Computed values

formula; symmetry; system; method; result
tetragonal YScCu; I4mm, no. 107; -; N12; mean density of states in a window of roughly ±0.4 eV centred on E_F 1.208 states/eV per atom
inverse Heusler Fe2CoGe; -; -; EV93; "mean density of states in a window of roughly ±0.4 eV centred on E_F 0.610 states/eV per atom; electron spin polarization in an energy window around E_F -5.79 %; maximum site-projected spin moment 2.700 μB"
orthorhombic RuAgSn4; Fmmm, no. 69; neutral Ag on the Sn site (site 1 of 2), supercell size: 24 atoms; r2SCAN; mean density of states in a window of roughly ±0.4 eV centred on E_F 0.427 states/eV per atom
monoclinic Hf5C3Si2; C2/m, no. 12; neutral vacancy on the C sublattice (site 2 of 2), supercell size: 30 atoms; PBEsol; mean density of states in a window of roughly ±0.4 eV centred on E_F 0.374 states/eV per atom
Y6ZnTe3S2; C2/m; P substituting for S, 1 in 6; r2SCAN; mean density of states in a window of roughly ±0.4 eV centred on E_F 0.381 states/eV per atom
hexagonal Zr3Ru2Sn3; P-62m, no. 189; -; BLYP; mean density of states in a window of roughly ±0.4 eV centred on E_F 0.488 states/eV per atom
orthorhombic Ti5Ge3; Fmmm, no. 69; neutral vacancy on the Ti sublattice (14-fold site), supercell size: 32 atoms; PBEsol; mean density of states in a window of roughly ±0.4 eV centred on E_F 1.009 states/eV per atom
tetragonal SrCo4Ge6; I-42m, no. 121; -; HSE06; mean density of states in a window of roughly ±0.4 eV centred on E_F 0.252 states/eV per atom